Simulation summary

According to r2SCAN, RbAu5 [P6/mmm] has an average Bader volume of Rb of 23.0 Å^3 and an average Bader volume of Au of 21.8 Å^3.

At the r2SCAN level, TaPd8Au2 [C2/m] shows an average Bader volume of Ta of 12.5 Å^3, an average Bader volume of Pd of 15.4 Å^3 and an average Bader volume of Au of 17.5 Å^3.

According to r2SCAN, Ge2SbO6 [C2/c] has an average Bader volume of Ge of 7.8 Å^3, an average Bader volume of Sb of 12.5 Å^3 and an average Bader volume of O of 15.9 Å^3.

At the r2SCAN level, V8CN2 [C2/m] shows an average Bader volume of V of 11.6 Å^3, an average Bader volume of C of 10.6 Å^3 and an average Bader volume of N of 9.9 Å^3.

At the r2SCAN level, Pd3Au12In [P4/mmm] shows an average Bader volume of Pd of 15.4 Å^3, an average Bader volume of Au of 17.8 Å^3 and an average Bader volume of In of 15.0 Å^3.

At the r2SCAN level, Cu14AuAl [Amm2] shows an average Bader volume of Cu of 11.9 Å^3, an average Bader volume of Au of 19.2 Å^3 and an average Bader volume of Al of 6.9 Å^3.

According to r2SCAN+rVV10, La4P3Cl [Cmmm] has an average Bader volume of La of 23.1 Å^3, an average Bader volume of P of 32.3 Å^3 and an average Bader volume of Cl of 27.2 Å^3.

At the r2SCAN+rVV10 level, Rb3Cu3P2 [R-3m] shows an average Bader volume of Rb of 26.8 Å^3, an average Bader volume of Cu of 19.3 Å^3 and an average Bader volume of P of 30.6 Å^3.